formula	space group	experiment	method	remark	result
C12H12Cu2N2O10	P-1	-	r2SCAN+rVV10	-	ρ 2.35 g/cc
Co1 Ni2 Ti3	P-3m1	-	r2SCAN	-	ρ 6.59 g/cc
Ba4AgZn	P4/mmm	-	r2SCAN+rVV10	-	ρ 4.69 g/cc
CeTm3S6	P21/m	-	r2SCAN	4f levels left out	ρ 6.06 g/cc; net moment μ_net not counting the thulium 4f electrons 0.00 μB per formula unit
Bi2 Fe1 Hf6	P-62m	-	r2SCAN	-	ρ 13.3 g/cc
Ba3Cu2Ga2	C2/m	-	r2SCAN	-	ρ 5.25 g/cc
K2CuCl4·2H2O	P42/mnm	density = 2.42 g/cm³ (mitscherlichite)	r2SCAN	-	ρ 2.44 g/cc
Ba2 Nb1 O6 Tb1	I4/m	-	r2SCAN	-	ρ 6.80 g/cc
K3 Nb3 O13 Si2	P-62c	-	r2SCAN	-	ρ 3.89 g/cc
Pb1 Te2	Pnnm	-	r2SCAN+rVV10	elastically unstable	ρ 6.68 g/cc
Ni1 Ti2 V2	I4/mmm	-	r2SCAN	-	ρ 6.07 g/cc
SrO2 (strontium peroxide)	Pnma	SrO2 (tetragonal, I4/mmm): density = 4.7 g/cm³	r2SCAN	elastically unstable	ρ 4.36 g/cc
lacunar spinel GaTa4Se8	-	-	r2SCAN	-	ρ 8.32 g/cc
Ba1 Co1 Cu1 O5 Y1	P4mm	-	r2SCAN+U	-	ρ 6.25 g/cc
gamma-gallium	-	Ga (α, Cmce): density = 5.9 g/cm³	r2SCAN	-	ρ 6.34 g/cc
Er2CuGe6	Amm2	-	r2SCAN	-	ρ 8.09 g/cc
Co1 Pt4 Sc5	P4/mmm	-	r2SCAN	-	ρ 10.2 g/cc
SrCaMg6	Amm2	-	r2SCAN	elastically unstable	ρ 1.99 g/cc
ordered Ba0.2Sr0.5Ca0.3	C2/m	-	r2SCAN	-	ρ 2.50 g/cc
Al1 Cr2 Mn3	P4/mmm	-	r2SCAN	elastically unstable	ρ 5.75 g/cc
Ag1 Ca2 Pt4 Sb3	P-4m2	-	r2SCAN	-	ρ 10.1 g/cc
LaTe2 (lanthanum ditelluride)	Pma2	LaTe2 (Fe2As structure, P4/nmm): density = 6.82 g/cm³	r2SCAN+rVV10	-	ρ 6.81 g/cc
ordered Ba0.5Ca0.5Hf0.5Zr0.5O3	F-43m	-	r2SCAN	-	ρ 6.33 g/cc
Ga1 Pd3 Sn4 Sr2	P-4m2	-	r2SCAN	-	ρ 7.33 g/cc